Simulation summary

PBEsol+DMFT predicts that tetragonal TiFe2Sn (P4/mmm) (fixed TiFe2Al cell) has a calculated energy gap of 0.00 eV.
rev-vdW-DF2 gives triclinic ZrSeTe (P-1) (fixed ReSeTe cell) a mean nearest-neighbour (NN) spacing of 2.699 Å and a mean bond length between the Zr site and its 9 nearest neighbours of 2.980 Å.
DFT (PBEsol) predicts that SrAuZnAs2 (I-4m2) has an E_f of -0.52 eV atom⁻¹.
PET-OMat-S (machine-learned potential) gives triclinic Ba8Sn3GeP8 (P1) an average volume per atom of 32.2 Å³ per atom.
revM11 predicts that tetragonal Na2Bi2O2SSe (P4mm) has a calculated E_g (direct) of 6.826 eV.
SevenNet-0 (machine-learned potential) gives monoclinic Ir2Sn2SeS (Pc) (under biaxial strain of +2.4% in the (010) plane) an average volume per atom of 20.4 Å³ per atom.
PBEsol+D3+SOC predicts that orthorhombic AuZn2 (Immm) (fixed AuAg2 cell) has a density of electronic states g(E) within roughly 0.2 eV on either side of the Fermi level of 0.270 states/eV per atom.
rVV10 gives monoclinic C4MnNSe5 (C2/c) a theoretical density of 3.171 g/cm3, a mean nearest-neighbour (NN) spacing of 1.703 Å, an a-axis length of 12.59 Å, a lattice parameter b of 7.029 Å, a cell parameter along the c axis of 12.16 Å and a cell angle beta (conventional cell) of 94.62 degrees.